Computed values

Crystal & Symmetry & System & Functional & Calculated bandgap energy [eV] \\
\hline
ordered Hg$_{0.2}$Zn$_{0.8}$S$_{0.2}$Te$_{0.8}$ & I-4 & - & revTPSS & 0.98 \\
TeS2 & P-3m1 & - & r2SCAN+D3(BJ) & 0.38 \\
Ag$_{2}$InBS$_{4}$ & I-4 & - & DD-r2SCANH & 2.41 \\
AlBP2 & P3m1 & at 3 GPa & HSE06 & 1.16 \\
HgIn$_{4}$As$_{4}$S & R3m & - & HSE06 & 0.33 \\
FeRh4Ge3 & P4/mmm & - & PBEsol+SOC & 0.00 \\
LuScIn & P4/nmm & - & vdW-DF-cx & 0.00 \\
BeZn$_{3}$Se$_{4}$ & Pm & +2.4% (010) biaxial strain, out-of-plane dimension fixed & r2SCAN0 & 3.60 \\
Ca$_{2}$ZnO$_{3}$ & P-3m1 & - & HSE06 & 4.76 \\
Sn2TiS3Se3 & P3m1 & at 2 GPa & optB88-vdW & 0.18 \\
SrRhSb & P6$_{3}$/mmc & - & r²SCAN & 0.00 \\
Co$_{2}$HfSi$_{2}$ & I4/mmm & - & HSE12s & 0.00 \\